HSE06, of the electrons alone, at long wavelengths predicts that KN₃H [P1, no. 1] has a Δn of 0.294 and a refractive index of 1.454. HSE06+D3, of the electrons alone, at long wavelengths gives CuAlSi₂P₄ [I4̄2m, no. 121] a Δn of 0.089 and a refractive index of 3.055. HSE06, of the electrons alone, at long wavelengths predicts that LiHgTiNbO₆ [Pc, no. 7] has a Δn of 0.104 and a refractive index of 2.303. r2SCAN, of the electrons alone, at long wavelengths gives Na2Pb2Te3 [R-3m] a Δn of 0.663 and a refractive index of 3.266. r2SCAN+U, of the electrons alone, at long wavelengths gives TiWO₅ [P4/n, no. 85] a Δn of 0.321 and a refractive index of 2.194. r2SCAN, of the electrons alone, at long wavelengths predicts that CaTi₂O₅ [Cmcm, no. 63] has a Δn of 0.087 and a refractive index of 2.264. r2SCAN, of the electrons alone, at long wavelengths gives W₃Mo₂Te₆S₄ [P1, no. 1] a Δn of 1.596 and a refractive index of 3.475. r2SCAN, of the electrons alone, at long wavelengths gives BAsO3 [P213] a Δn of 0.000 and a refractive index of 1.453. HSEsol, of the electrons alone, at long wavelengths gives Tl₂Hg₄AlCl₉ [P1, no. 1] a Δn of 0.211 and a refractive index of 1.858. r2SCANh, of the electrons alone, at long wavelengths gives Ca5Ta4O15 [P-3c1] a Δn of 0.075 and a refractive index of 2.015. r2SCANh, of the electrons alone, at long wavelengths gives rhombohedral BaTiO₃ a Δn of 0.106 and a refractive index of 2.223. Experiment gives BaTiO3 (P4mm) a refractive index of 2.39 (single crystal, wavelength not explicitly stated). Experiment gives BaTiO3 (tetragonal, P4mm) a size of the birefringence of 0.055 (single crystal, 298 K, negative, n_c - n_a = -0.055). PBE0, of the electrons alone, at long wavelengths gives RaLuAcTiO₆ [F4̄3m, no. 216] a Δn of 0.000 and a refractive index of 2.134. r2SCAN, of the electrons alone, at long wavelengths predicts that SrLa₂O₄ [Pnma, no. 62] has a Δn of 0.039 and a refractive index of 2.043. r2SCAN, of the electrons alone, at long wavelengths predicts that Sc₂Si₃O₉ [P1̄, no. 2] has a Δn of 0.072 and a refractive index of 1.779. r2SCAN, of the electrons alone, at long wavelengths predicts that Ca₂Ga₂O₅ [Ima2, no. 46] has a Δn of 0.026 and a refractive index of 1.902. r2SCAN, of the electrons alone, at long wavelengths predicts that NdAc3Be4O10 [P1] has a Δn of 0.049 and a refractive index of 2.013. r2SCANh, of the electrons alone, at long wavelengths gives Cd2Sn2GeTe3SeS [P3m1] a Δn of 0.637 and a refractive index of 3.748. r2SCAN, of the electrons alone, at long wavelengths predicts that LiTbMgWN₄ [Pc, no. 7] has a Δn of 0.099 and a refractive index of 2.258. r2SCAN, of the electrons alone, at long wavelengths gives zinc-blende AlN a Δn of 0.000 and a refractive index of 2.062. In the lab, AlN (wurtzite, P63mc) shows a refractive index of 2.15 (300 K, infrared). HSE06, of the electrons alone, at long wavelengths gives BaC₂O₅ [Pc, no. 7] a Δn of 0.189 and a refractive index of 1.558. B3LYP, of the electrons alone, at long wavelengths predicts that NaLiMgAlBTe5 [C2221] has a Δn of 0.083 and a refractive index of 2.353. r2SCAN, of the electrons alone, at long wavelengths gives BiAl₂S₄ [P4/nnc, no. 126] a Δn of 0.131 and a refractive index of 2.391. HSE06, on the structure from r2SCAN+U, of the electrons alone, at long wavelengths gives Mg₃NiO₄ [Pm3̄m, no. 221] a Δn of 0.000 and a refractive index of 1.882. B3LYP, of the electrons alone, at long wavelengths gives Sc2SnO4 [Pnma] a Δn of 0.189 and a refractive index of 2.273.